Simulation summary

Compound & Symmetry & Case & Functional & Remark & Result \\
\hline
wurtzite GaN & P63mc & Ca on Ga's site next to S on N's site, net spin 1 μB at charge +1 and 0 μB at charge 0 & r2SCAN & one charge would lose its carrier to a band; such barriers missed their lab check, and real ones can be far lower & classical capture barrier from the configuration-coordinate curves (hole capture at charge 0) 0.09 eV \\
baddeleyite-type HfO$_2$ & - & Ta–N complex (Ta$_\text{Hf}$–N$_\text{O}$), 4-coordinate O site, mean O–Hf bond length 2.20 Å, spin-only moments 1 μB (charge +1) and 0 μB (charge 0), charge +1 in a higher-lying local minimum & r2SCAN & one charge is never the lowest (negative U); the host also self-traps holes; from an extrapolated curve; such barriers missed their lab check, and real ones can be far lower & classical capture barrier from the configuration-coordinate curves (hole capture at charge 0) 0.06 eV; Marcus capture barrier (hole capture at charge 0) 0.07 eV \\
rock salt MgO & - & Cu-for-Mg substitution (Cu$_\text{Mg}$), spin-polarized, total moment 1 μB at charge state 0 and 0 μB at charge state -1 & r2SCAN & from an extrapolated curve; such barriers missed their lab check, and real ones can be far lower & classical capture barrier from the configuration-coordinate curves (hole capture at charge -1) 0.71 eV \\
A-La$_2$O$_3$ & - & C-for-O substitution (C$_\text{O}$), total magnetic moment 1 μB for q = +1 and 2 μB for q = 0, metastable configuration at q = +1 & HISS & one charge is never the lowest (negative U); a lower electronic state was found; from an extrapolated curve; such barriers missed their lab check, and real ones can be far lower & classical capture barrier from the configuration-coordinate curves (electron capture at charge +1) 2.40 eV \\
4H-SiC & - & S–Ge complex (S$_\text{C}$–Ge$_\text{Si}$), on the hexagonal C and hexagonal Si sites, net moment 1 μB at charge +1 and 0 μB at charge 0 & HSE06 & the pair isn't bound at some charges; from an extrapolated curve; such barriers missed their lab check, and real ones can be far lower & classical capture barrier from the configuration-coordinate curves (electron capture at charge +1) 0.00 eV \\
cubic Sc$_2$O$_3$ & Ia$\bar{3}$ & missing Sc atom (V$_\text{Sc}$), Sc sublattice position coordinated by 6 O atoms, mean separation 2.12 Å, total spin magnetization 1 μB (charge state +2), 0 μB (charge state +1) & HSE06 & the same atoms are lower as another defect; the spin is unsure; may be a broken-symmetry spin state; such barriers missed their lab check, and real ones can be far lower & classical capture barrier from the configuration-coordinate curves (hole capture at charge +1) 0.05 eV; Marcus capture barrier (hole capture at charge +1) 0.05 eV \\
ZnTe & F$\bar{4}$3m & Sn-for-Zn substitution (Sn$_\text{Zn}$), spin-polarized, total moment 1 μB at charge state +1 and 0 μB at charge state 0 & DD-r²SCAN & such barriers missed their lab check, and real ones can be far lower & classical capture barrier from the configuration-coordinate curves (electron capture at charge +1) 1.04 eV; Marcus capture barrier (electron capture at charge +1) 1.05 eV; classical capture barrier from the configuration-coordinate curves (hole capture at charge 0) 1.04 eV; Marcus capture barrier (hole capture at charge 0) 0.72 eV \\
c-BN & - & antisite B on the N sublattice (B$_\text{N}$), spin-polarized, total moment 0 μB at charge state +2 and 1 μB at charge state +1 & HISS & a lower electronic state was found; the spin is unsure; such barriers missed their lab check, and real ones can be far lower & classical capture barrier from the configuration-coordinate curves (hole capture at charge +1) 0.04 eV; Marcus capture barrier (hole capture at charge +1) 0.05 eV \\
cubic Y$_2$O$_3$ & Ia$\bar{3}$ & Cu-for-Y substitution (Cu$_\text{Y}$), 6-coordinate Y site, mean Y–O bond length 2.28 Å, spin-only moments 2 μB (charge 0) and 1 μB (charge -1), charge -1 in a higher-lying local minimum & DD-r²SCAN & the host also self-traps holes; from an extrapolated curve; such barriers missed their lab check, and real ones can be far lower & classical capture barrier from the configuration-coordinate curves (hole capture at charge -1) 0.29 eV \\
wurtzite ZnO & P63mc & P on O's site, net spin 0 μB at charge +1 and 1 μB at charge 0 & HISS & one charge is never the lowest (negative U); a lower electronic state was found; one vibration describes it poorly; such barriers missed their lab check, and real ones can be far lower & classical capture barrier from the configuration-coordinate curves (electron capture at charge +1) 0.38 eV \\
HfZrO4 & Pc & vacancy of O next to a vacancy of Zr, on the O site with 1 Hf + 2 Zr neighbours at a mean 2.11 Å, net spin 1 μB at charge -1 and 0 μB at charge -2 & HSE06 & one charge is never the lowest (negative U); the carrier changes its orbital on the way; the host also self-traps holes; from an extrapolated curve; such barriers missed their lab check, and real ones can be far lower & classical capture barrier from the configuration-coordinate curves (hole capture at charge -2) 0.00 eV \\
zinc blende InP & F$\bar{4}$3m & native In interstitial (In$_\text{i}$), spin-polarized, total moment 1 μB at charge state +2 and 0 μB at charge state +1 & HISS & such barriers missed their lab check, and real ones can be far lower & classical capture barrier from the configuration-coordinate curves (electron capture at charge +2) 0.48 eV; Marcus capture barrier (electron capture at charge +2) 0.25 eV; classical capture barrier from the configuration-coordinate curves (hole capture at charge +1) 0.72 eV; Marcus capture barrier (hole capture at charge +1) 0.84 eV \\
c-BAs & - & Ti-for-B substitution (Ti$_\text{B}$), spin-polarized, total moment 1 μB at charge state 0 and 2 μB at charge state -1 & HISS & such barriers missed their lab check, and real ones can be far lower & classical capture barrier from the configuration-coordinate curves (electron capture at charge 0) 2.44 eV \\
InGaZnO$_4$ & P2/m & N–Mg complex (N$_\text{O}$–Mg$_\text{Zn}$), cation-ordered structure, O site coordinated by 2 Ga + 2 Zn, average distance 1.99 Å, total magnetic moment 2 μB for q = +3 and 1 μB for q = +2, metastable configuration for q = +3 & r2SCAN & one charge is never the lowest (negative U); the pair isn't bound at some charges; one charge would lose its carrier to a band; from an extrapolated curve; such barriers missed their lab check, and real ones can be far lower & classical capture barrier from the configuration-coordinate curves (electron capture at charge +3) 0.06 eV; Marcus capture barrier (electron capture at charge +3) 0.10 eV; Marcus capture barrier (hole capture at charge +2) 0.38 eV \\
zinc blende SiGe & F$\bar{4}$3m & vacancy–P complex (V$_\text{Ge}$–P$_\text{Si}$), ordered-alloy cell, N↑ − N↓ equivalent to 0 μB with defect charge -1 and 1 μB with defect charge -2 & HISS & the same atoms are lower as another defect; a lower electronic state was found; from an extrapolated curve; such barriers missed their lab check, and real ones can be far lower & classical capture barrier from the configuration-coordinate curves (hole capture at charge -2) 1.07 eV \\
anatase (TiO$_2$) & - & Co-for-Ti substitution (Co$_\text{Ti}$), total magnetic moment 3 μB for q = +2 and 2 μB for q = +1, metastable configuration at q = +1 & HSE06 & the same atoms are lower as another defect; the spin is unsure; the carrier changes its orbital on the way; the host also self-traps holes; from an extrapolated curve; such barriers missed their lab check, and real ones can be far lower & classical capture barrier from the configuration-coordinate curves (hole capture at charge +1) 0.00 eV \\
β-Si$_3$N$_4$ & - & H–H complex (H$_\text{i}$–H$_\text{i}$), total magnetic moment 1 μB for q = -1 and 0 μB for q = -2, metastable configuration at q = -1 & HSE06 & one charge is never the lowest (negative U); the pair isn't bound at some charges; such barriers missed their lab check, and real ones can be far lower & classical capture barrier from the configuration-coordinate curves (electron capture at charge -1) 0.34 eV; Marcus capture barrier (electron capture at charge -1) 0.75 eV; classical capture barrier from the configuration-coordinate curves (hole capture at charge -2) 1.62 eV; Marcus capture barrier (hole capture at charge -2) 0.28 eV \\
hafnon (HfSiO$_4$) & - & Ni-for-Hf substitution (Ni$_\text{Hf}$), spin-polarized, total moment 3 μB at charge state -1 and 2 μB at charge state -2 & HSE06 & a real capture probably passes through an excited state; such barriers missed their lab check, and real ones can be far lower & classical capture barrier from the configuration-coordinate curves (hole capture at charge -2) 0.23 eV; Marcus capture barrier (hole capture at charge -2) 0.13 eV \\
bixbyite In$_2$O$_3$ & - & Te-for-O substitution (Te$_\text{O}$), spin-polarized, total moment 0 μB at charge state +2 and 1 μB at charge state +1 & HISS & one charge is never the lowest (negative U); from an extrapolated curve; such barriers missed their lab check, and real ones can be far lower & classical capture barrier from the configuration-coordinate curves (electron capture at charge +2) 0.07 eV; Marcus capture barrier (electron capture at charge +2) 0.08 eV \\
zinc blende CdTe & F$\bar{4}$3m & native Te interstitial (Te$_\text{i}$), spin-polarized, total moment 0 μB at charge state +2 and 1 μB at charge state +1 & DD-r²SCAN & the same atoms are lower as another defect; one vibration describes it poorly; the carrier changes its orbital on the way; such barriers missed their lab check, and real ones can be far lower & classical capture barrier from the configuration-coordinate curves (hole capture at charge +1) 0.32 eV \\
β-Ga$_2$O$_3$ & - & Br-for-O substitution (Br$_\text{O}$), O sublattice position coordinated by 3 Ga atoms, mean separation 1.91 Å, total spin magnetization 0 μB (charge state +3), 1 μB (charge state +2) & DD-r²SCAN & one charge is never the lowest (negative U); one vibration describes it poorly; the host also self-traps holes; such barriers missed their lab check, and real ones can be far lower & classical capture barrier from the configuration-coordinate curves (hole capture at charge +2) 0.44 eV \\
zinc blende GaSb & F$\bar{4}$3m & vanadium-for-Ga substitution, spin-polarized, total moment 2 μB at charge state 0 and 3 μB at charge state -1 & HSE06 & from an extrapolated curve; such barriers missed their lab check, and real ones can be far lower & classical capture barrier from the configuration-coordinate curves (electron capture at charge 0) 0.03 eV \\
tetragonal SrTiO3 & I4/mcm & Zn on Ti's site, net spin 0 μB at charge 0 and 1 μB at charge -1 & HISS & one charge is never the lowest (negative U); one vibration describes it poorly; depends on the cell's size; may include a distortion of the host itself; such barriers missed their lab check, and real ones can be far lower & classical capture barrier from the configuration-coordinate curves (hole capture at charge -1) 0.48 eV \\
wurtzite AlN & - & vacancy–B complex (V$_\text{N}$–B$_\text{Al}$), spin-polarized, total moment 1 μB at charge state +2 and 0 μB at charge state +1 & HSE06 & such barriers missed their lab check, and real ones can be far lower & classical capture barrier from the configuration-coordinate curves (electron capture at charge +2) 2.29 eV; Marcus capture barrier (electron capture at charge +2) 1.95 eV; classical capture barrier from the configuration-coordinate curves (hole capture at charge +1) 0.03 eV; Marcus capture barrier (hole capture at charge +1) 0.02 eV \\